Simulation summary

r²SCAN+rVV10 gives t-Hf0.25Zr0.75O2:Sr (P42/nmc) with 3.12% Sr on the cation sublattice and 1.56% charge-compensating V_O on the O sublattice (zero stress, one Zr24Hf7SrO63 special quasirandom structure (SQS)) a Q_Bader(O), mean of -1.35 e. r²SCAN+rVV10 gives HfO2:Be (3.12 cat%) in the monoclinic P21/c phase with compensating V_O on 1.56% of sites (in-plane lattice fixed to the polar phase's (111) plane at +2% biaxial strain, most stable orientation of this phase, one Hf31BeO63 special quasirandom structure) a Q_Bader(O), mean of -1.36 e.